Simulation summary

With RPBE//r2SCAN+rVV10, we obtain for the reaction Co(CH3CN)* + 2 Cl* → Co vacancy + CoCl2(CH3CN)(g) at a top Co atom (originally bonded to 5 Cl) on CoCl2(10-14) (1.49 nm² cell) (remark: not checked against measurements) an energy to desorb the etch product of 0.43 eV.
With PBE0-D3(BJ)//ωB97X-D3(BJ), we obtain for gas-phase OH⁺ formation via e⁻ + WO2(OH) → WO2 + OH⁺ + 2e⁻ (remark: not checked against measurements) a reaction threshold energy from thermochemistry at 0 K of 18.23 eV.
Calculations on an O atom (bonded to 2 Si at 1.65 Å with an angle of 147°; 4.2 Å from the defect's centre; 0.2 Å into the Si0.75Ge0.25 from the interface) at interstitial H (charge -1; 0.2 Å into the amorphous SiO2 from the interface) in a stack of SiO2 on Si0.75Ge0.25(001) strained to Si with PBEsol ΔSCF on HSE06 geometries (remark: atoms' shifts narrowly missed their lab check; one small model of the interface; the alloy is an ordered stand-in) yield an O 1s CLS vs. the same atom with the defect absent of -0.31 eV, an O 1s initial-state shift referenced to the same atom without the defect of -0.34 eV and a screening part of the defect-induced O 1s core-level shift (same atom, with vs. without the defect) of 0.03 eV.
With rev-vdW-DF2, we obtain for the reaction CH3F* → CH3* + F* on Rh(211) a carbon-fluorine distance in the activated complex (bond being broken) of 1.91 Å, an imaginary frequency of the transition state (magnitude, rigid slab) of 507 cm⁻¹, a net Bader charge of the adsorbate at the transition state of -0.27 e and a zero-point energy contribution to the forward activation barrier of -0.14 eV.
Calculations on one HCl molecule in organosilicate glass (SiCOH) with one methyl group to each Si (modelled as Si22C22O33H66) (at one cell's bottleneck, centred 1.46 Å from the nearest atom of the undisturbed glass, closest contact H to H 2.29 Å) with r2SCAN on r2SCAN+rVV10 geometries (remark: not checked against measurements; the glass is a bond-switching model; the top is approximate, as no saddle converged) yield an activation energy of permeability (peak of the lowest-barrier path across the glass, gas-phase reference) of 0.26 eV and a diffusion barrier (highest point on the lowest-barrier path through the glass, relative to the lowest-energy site) of 0.47 eV.
Calculations on the second transition state in the aqueous cleavage of the Si-N bond of Si(NH2)3-NH2 (a cluster model of silicon nitride) by F⁻ (3 further explicit waters, etchant at 1 mol/L, associative path; at this point: H transfer) with ωB97M-V/SMD//B3LYP-D4 yield a Si–N(leaving group) Wiberg bond index of 0.52, an IAO partial charge of the central Si of 1.75 e and an intrinsic atomic orbital (IAO) charge of the departing nitrogen of -0.90 e.
Calculations on the reaction Hf-O + H2O → Hf-OH + H-O of one molecule with one Hf-O bond in HfAl2O5 glass (at one 2.07 Å bond picked for a low transition state, with the attacked Hf bonded to 7 O, and the leaving O to 2 Al and 1 Hf at angles of 103° and 104° to the bond, with the molecule beside it, before it reacts) with r2SCAN+rVV10 (remark: a learned potential made the glass; other bonds change too) yield an internuclear distance r between the attacked hafnium and the leaving oxygen of 1.89 Å, a distance from the molecule-derived O to the attacked Hf site of 2.14 Å, a distance of the transferred hydrogen atom from the molecule's oxygen atom of 1.00 Å and a d(O_leaving–H_transferred) of 2.45 Å.
Calculations on an O atom (bonded to 3 Ga; 2.45 Å from the defect) at an O vacancy (charge +2; the missing O was bonded to 3 Ga and 1 Zn; nearest metals Ga at 2.1 Å, Zn at 2.3 Å, Ga at 2.4 Å, Ga at 2.4 Å and Ga at 3.1 Å) in low-density a-InGaZnO4 (ρ = 5.53 g/cm³) with r2SCAN meta-GGA (remark: such values missed their lab check; a learned potential made the glass) yield a ¹⁷O NMR quadrupolar coupling parameter C_Q of 5.68 MHz and a η (EFG) of 0.56.
With RPBE-D3//r2SCAN+rVV10, we obtain for SiMe3(OH) adsorbed on hydroxylated anatase TiO2(001), with 4.7 terminal OH per nm² (coverage 0.78 per nm², intact) (remark: not checked against measurements; the real surface's reconstruction is left out) an E_slab+ads − E_slab − E_ads,free of -0.95 eV.
Calculations on Cl-atom loss on electron ionization of gaseous CHCl (products: CH⁺ + Cl + 2 e⁻) with ωB97M-V//ωB97X-D3(BJ) (remark: a ground state's spin is unsure) yield a reaction threshold energy from thermochemistry at 0 K of 14.77 eV.
Calculations on single Li atom on freestanding pristine hexagonal bilayer SiO2 with RPBE on r2SCAN+rVV10 geometries (remark: the same calculation in r2SCAN+rVV10 missed its lab check) yield an E_sheet + E_free atom − E_sheet+atom at the most stable site of 0.00 eV and a transition-state energy for penetration relative to the free atom of 0.60 eV.
With r2SCAN-D4/SMD//B3LYP-D4 with no outer waters, we obtain for the aqueous equilibrium [RuO(HO2)(O2)(OH)(H2O)] + H2O2 ⇌ [RuO(HO2)2(O2)(H2O)] + H2O (ligand, in any protonation state: peroxide) (remark: not checked against measurements, and ωB97M-V/SMD's mean absolute error on binding constants is 8.1 log units; a ligand is largely a radical, so the oxidation state is only formal) a log K at 25 °C of 3.1.
Calculations on the (2 0 1) face of orthorhombic hafnium monosilicide (space group Pnma) (outer planes as cut: HfSi/Hf/Hf/HfSi at depths of 0.0/0.6/0.7/1.3 Å, axes: 6.9 × 3.8 × 5.2 Å) with RPBE//rev-vdW-DF2 (remark: not checked against measurements) yield a WF of 3.89 eV.
With r2SCAN on r2SCAN+rVV10 geometries, we obtain for reacted N2O (split into N2 (on Mo) and O (on Mo)) on clean (110) surface of molybdenum (coverage 0.89 per nm²) (remark: other products may be lower) an adsorbate-modified work function of 4.71 eV.
Calculations on 5L-WS2 in the AbA BcB AbA BaB AcA configuration (sites lettered from the bottom, anions in capitals) with rev-vdW-DF2 with spin-orbit coupling (remark: not checked against measurements) yield a CB edge position (0.53 of the way from the zone centre to K) vs. top vacuum level of -4.410 eV, a contribution of layer 1 from the bottom to the conduction band minimum of 15 %, a contribution of layer 2 from the bottom to the conduction band minimum of 26 %, a contribution of layer 3 from the bottom to the conduction band minimum of 45 %, a contribution of layer 4 from the bottom to the conduction band minimum of 12 % and a contribution of layer 5 from the bottom to the conduction band minimum of 2 %.
With RPBE//rev-vdW-DF2, we obtain for the reaction Al(CH3CH(CH2)CH3)3(g) → 1/4 Al4C3(s) + 9/2 C(s) + 27/4 CH4(g) (remark: this method missed its lab check, putting depositions too far uphill) a reaction energy (electronic) of -3.07 eV, a ΔrG at 200 °C, pi = 1 bar for every gas of -6.94 eV, a ΔrG at 300 °C, pi = 1 bar for every gas of -7.64 eV and a ΔrG at 400 °C, pi = 1 bar for every gas of -8.34 eV.
Calculations on an interstitial O2 molecule in amorphous In-Ga-Zn oxide (In:Ga:Zn = 1:1:2) (at a site beside a void where it rests at charge 0 as a triplet O2 molecule, with O bonded to no metal, and O bonded to no metal) with DD-PBE0 (remark: a learned potential made the glass; not checked against measurements, and a related check on crystals missed; one site in one model; includes a lasting rearrangement of the glass) yield a correlation energy U including structural relaxation of -0.39 eV.
With r2SCAN meta-GGA, we obtain for an In atom (bonded to 5 O; to 6 O without the defect; 2.26 Å from the defect) at an O vacancy (charge 0; the missing O was bonded to 1 In and 2 Ga; nearest metals Ga at 1.5 Å, Ga at 1.5 Å, In at 2.3 Å, Ga at 2.7 Å and Ga at 3.5 Å) in amorphous In-Ga-Zn oxide (In:Ga:Zn = 2:3:1) (remark: such values missed their lab check, which had only other elements; a learned potential made the glass) a ¹¹⁵In NMR quadrupolar coupling parameter C_Q of 357 MHz and a η (EFG) of 0.14.
Calculations on gaseous CF2Br2 (name: dibromodifluoromethane) with binary-encounter-Bethe (BEB) theory on Hartree-Fock orbitals with an ωB97M-V threshold (remark: not checked against measurements) yield a rate coefficient for ionization by electron impact (Maxwell–Boltzmann distribution, k_BT_e = 2 eV) of 1.7e-16 m³/s, a rate coefficient for ionization by electron impact (Maxwell–Boltzmann distribution, k_BT_e = 3 eV) of 1.7e-15 m³/s, a rate coefficient for ionization by electron impact (Maxwell–Boltzmann distribution, k_BT_e = 5 eV) of 1.2e-14 m³/s and a rate coefficient for ionization by electron impact (Maxwell–Boltzmann distribution, k_BT_e = 10 eV) of 6.6e-14 m³/s.
With r2SCAN+rVV10, we obtain for a 4-atom cobalt nucleus on the clean GaN(10-10) surface (lowest form found, unreacted with the surface) (remark: this method missed its lab check; the flat form isn't level) an average adatom–adatom binding energy per atom of the cluster, isolated-adatom reference (positive = attractive) of 0.63 eV, a dissociation energy for loss of one atom as an isolated adatom of 0.83 eV, an average binding energy per atom of the supported cluster, free-atom reference (positive = bound) of 3.43 eV and a fragmentation energy into adsorbed clusters of 2 and 2 atoms of 0.75 eV.
Calculations on a Ge vacancy close to the interface of a Si0.75Ge0.25 epilayer pseudomorphically strained to Si(001) (7.6 Å into the Si0.75Ge0.25 from interface 1, at a site bonded to 2 Ge + 2 Si) with HSE06 hybrid DFT (remark: one site in one model; this method missed its lab check) yield a trap energy ET − Ev in Si0.75Ge0.25 band-edge reference, vertical transition 0 → -1 of 0.64 eV, a relaxation energy after the vertical transition from charge 0 to -1 of 0.17 eV, a trap energy ET − Ev in Si0.75Ge0.25 band-edge reference, vertical transition -1 → 0 of 0.31 eV, a relaxation energy after the vertical transition from charge -1 to 0 of 0.16 eV and a mass-weighted displacement ΔQ between charge states 0 and -1 of 3.1 amu^½ Å.
Calculations on the reaction O-H* + HfCp2Cl2 → O-Hf(C5H5)Cl2* + CpH (HfCp2Cl2 = dichlorobis(cyclopentadienyl)hafnium) at a full inhibitor layer of (dimethylamino)trimethylsilane (bound by SiMe3(NMe2) + H* → SiC3H9* + C2H7N; 2.8 per nm²), less one molecule per cell, on amorphous SiO2 surface with an OH density of 4.1 nm⁻² (1.45 nm² cell, gas at 10 Pa) with transition-state theory on optB88-vdW//r2SCAN+rVV10 (remark: not checked against measurements; one patch of a glass that a learned potential made; the slab has a lower form; with estimated vibrations) yield a log10 of the surface reaction rate constant relative to the adsorbed state, k in s⁻¹, T = 250 °C of -7.9.
With RPBE ΔSCF on r2SCAN+rVV10 geometries, we obtain for an O atom (bonded to C; one of 2 alike) of intact adsorbed CoCp(CO)2 on bare Pnma-NiSi(010) (shortest cell edge along b) (coverage 0.89 per nm²) (remark: its lab check passed, but had no case like this; the thin slab distorts; the surface is metastable, as it has a lower form; partly dissociated, with a bond stretched by over 18%; a bond of the surface opens) an O 1s core-level binding energy (CLBE, Fermi-level reference, aligned to one measured peak) of 531.37 eV.
Calculations on Ni_Ta in Al3Ta(110) (Al-terminated, site depth 1.3 Å) with BEEF-vdW on rescaled rev-vdW-DF2 geometries (remark: the same calculation in rev-vdW-DF2 missed its lab check on pure metals) yield a Ni-for-Ta replacement energy (reference states: ferromagnetic solid for Ni, elemental solid for Ta) of 0.96 eV and an energy change on moving the impurity to this site from an equivalent site 4.0 Å below the surface of 0.16 eV.